Task: estimate the HSE06 on r2SCAN geometries result for an H atom (of a hydroxyl; nearest O at 0.998 and 1.64 Å; its O has Zn at 1.91 Å (which has 3 O), In at 2.11 Å (6 O), Zn at 2.40 Å (5 O)) at interstitial H (charge -1; as a hydroxyl; nearest metals Zn at 2.2 Å, Zn at 2.4 Å, In at 2.8 Å, Ga at 2.9 Å and Zn at 3.1 Å) in InGaZnO4 with an amorphous structure (remark: such values missed their lab check, which had only other elements; a learned potential made the glass; metals trap two of the electrons, and in HSE06 such forms are almost never as stable as charge +1; includes a lasting rearrangement of the glass).
Answer: ²H C_Q 0.199 MHz and quadrupolar asymmetry parameter ηQ 0.09